With DFT (r2SCAN), we obtain for In2AlGaNSb3 (space group Pmm2) an avg. distance from Ga to its 2 NNs of 2.271 Å.